Computed values

r2SCAN gives a (11-20) slab of ErRhSn (No. 189) (top layer Sn, then 2 Er) a work function φ of 3.61 eV.

r2SCAN gives a (111) slab of LaMg3 (No. 225) (top layer a half-occupied layer of Mg, then Mg and La) a work function φ of 3.70 eV.

r2SCAN predicts that a (110) slab of Zr8Si (No. 139) (top layer Zr2Si, then Zr) has a work function φ of 3.38 eV.

r2SCAN gives a (101) slab of Sc5S7 (No. 12) (top layer S, then S, S and Sc) a work function φ of 4.39 eV.

r2SCAN predicts that a (11-24) slab of YbZnIn (No. 194) (top layer YbZnIn, then YbZnIn) has a work function φ of 3.49 eV.

r2SCAN gives a (100) slab of CsCl-type ZrCo (top layer Co, then Zr) a work function φ of 4.28 eV.

r2SCAN predicts that a (111) slab of cubic Laves phase HfCr2 (top layer 3 Cr, then Hf) has a work function φ of 4.12 eV.

r2SCAN predicts that a (100) slab of L21 Pd2TiSn (top layer a half-occupied layer of Pd, then TiSn) has a work function φ of 4.43 eV.

r²SCAN+rVV10 predicts that a (001) slab of BaPd2SnBi (No. 11) (top layer a half-occupied layer of Bi, then Pd) has a work function φ of 4.36 eV.

r2SCAN gives a (100) slab of UPS (No. 129) (top layer a half-occupied layer of UPS, then UPS) a work function φ of 3.83 eV.

r2SCAN gives a (10-10) slab of 10H-SiC (No. 156) (top layer Si2C2 (out of Si3C3), then Si4C4) a work function φ of 4.72 eV. In experiments on SiC (phase not stated), the work function is 3.5 eV (effective Richardson value, thermionic emission).

r2SCAN gives a (111) slab of Zr6Ru7Al16 (No. 225) (top layer 3 Zr, then 3 Al) a work function φ of 3.64 eV.

r2SCAN predicts that a (011) slab of Y3MgAgAu2Ga2 (No. 38) (top layer YAg, then Ga) has a work function φ of 3.76 eV.

r2SCAN gives a (110) slab of CaZn2 (No. 74) (top layer Zn, then Ca) a work function φ of 3.26 eV.

r2SCAN gives a (001) slab of La2Co3NiP4 (No. 115) (top layer a half-occupied layer of P, then CoNi) a work function φ of 4.69 eV.

r2SCAN predicts that a (110) slab of Pt3In7 (No. 229) (top layer Pt, then In) has a work function φ of 4.37 eV.

r2SCAN predicts that the (10-11) surface of Mg2Ni3P (R-3m) (ending in Mg over Ni) has a work function φ of 3.92 eV.

r2SCAN predicts that a (110) slab of Er5Au2Bi (No. 140) (top layer a half-occupied layer of Er, then Er2Bi2) has a work function φ of 3.24 eV.

r2SCAN gives a (11-1) slab of FeTi4S8 (No. 12) (top layer 2 S, then 2 Ti) a work function φ of 5.02 eV.

r2SCAN gives a (110) slab of Ca5Pd2In (No. 140) (top layer Pd, then 2 Ca) a work function φ of 3.23 eV.

r2SCAN predicts that the (010) surface of Ba3SrIr2O9 (C2/c) (ending in Ba (out of BaO) over 2 Sr, O (out of BaO) and 4 O) has a work function φ of 1.12 eV.

r2SCAN predicts that a (100) slab of Remeika phase La3Ru4Sn13 (top layer a half-occupied layer of Sn, then 2 Sn and LaRu4) has a work function φ of 4.31 eV.

r2SCAN gives the (111) surface of MgAg2In (Fm-3m) (ending in half a plane of In over Ag) a work function φ of 4.40 eV.

r2SCAN predicts that a (10-11) slab of Mg4IrPdSi2 (No. 187) (top layer MgSi, then Pd) has a work function φ of 3.80 eV.

r2SCAN gives a (100) slab of Heusler SmAu2In (top layer SmIn, then 2 Au) a work function φ of 3.39 eV.

r2SCAN gives the (10-11) surface of Pd3Tl2S2 (R-3m) (ending in PdTl over S) a work function φ of 4.15 eV.

r2SCAN gives a (111) slab of TmNi4Cd (No. 216) (top layer a half-occupied layer of Cd, then 3 Ni) a work function φ of 4.24 eV.

r2SCAN gives a (111) slab of LaRhSi (No. 198) (top layer a half-occupied layer of La, then Rh) a work function φ of 3.76 eV.

r2SCAN predicts that a (001) slab of Ca3Pd2P4 (No. 12) (top layer P, then Ca) has a work function φ of 4.13 eV.

r2SCAN predicts that a (11-1) slab of NiSi3P2 (No. 1) (top layer 0.5 Si (out of 2 Si), then 2 P) has a work function φ of 5.36 eV.

r2SCAN gives a (001) slab of Ca6MgAl (No. 139) (top layer 2 Ca, then 2 Ca and MgAl) a work function φ of 2.83 eV.

r2SCAN gives the (100) surface of A15 Nb3Si (Pm-3n) (ending in Nb2Si over Nb) a work function φ of 3.98 eV.